Simulation summary

L21 FeRu₂Sn
functional: DFT (PBEsol)
bulk modulus B0: 224 GPa

N₄Sn₃ [No. 159]
functional: DFT (PBEsol)
bulk modulus B0: 118 GPa
experiment: N4Sn3 (γ, spinel, Fd-3m): bulk modulus = 149 GPa (equation of state)

W [Im-3m]
functional: DFT (PBE)
bulk modulus B0: 308 GPa
experiment: bulk modulus = 307 GPa

Hg2SeTe [R3m]
functional: DFT (PBEsol)
bulk modulus B0: 46 GPa

HfS₈Ti₂Zr [No. 12]
functional: PET-OMAD-S (machine-learned potential)
bulk modulus B0: 45 GPa

BiInNb [No. 9]
functional: PET-OMat-S (machine-learned potential)
bulk modulus B0: 76 GPa

YCu2GaO4 [P-3m1], on the lattice of ScCu2GaO4
functional: MACE-MPA-0 (machine-learned potential)
bulk modulus B0: 176 GPa

ZnSnH6 [Imma]
functional: PET-OMat-S (machine-learned potential)
bulk modulus B0: 24 GPa

Sb [No. 221], pressurized to 0.5 GPa
functional: RPBE
bulk modulus B0: 55 GPa
experiment: Sb (trigonal, R-3m) at ambient pressure: bulk modulus = 42 GPa

Ni₃Pt₂RuSi₃ [No. 38]
functional: SevenNet-l3i5 (machine-learned potential)
bulk modulus B0: 230 GPa

MoSiC2 [P63mc]
functional: PET-OMat-S (machine-learned potential)
bulk modulus B0: 202 GPa

O₆Pt₃Sr [No. 65]
functional: MACE-MPA-0 (machine-learned potential)
bulk modulus B0: 166 GPa